GGA-PBE run on L12 Ni3Fe in Pm-3m, (111) surface, 8.2 Å film (remark: doubtful) finished: spin polarization near EF = -64.98 %
optB86b-vdW run on Cu3Sr2O4Br2 in I4/mmm finished: spin polarization near EF = 11.27 %
GGA-PBEsol run on NiAg in P-6m2, (11-20) surface, 6.7 Å film finished: spin polarization near EF = -65.66 %
GGA-PBEsol run on VTi3O8 in Cmmm, neutral missing O atom (site 2 of 3), 24-atom supercell (remark: doubtful: the average over energy may be far from the value at the Fermi level itself, and can even change the other way) finished: spin polarization near EF = 67.22 %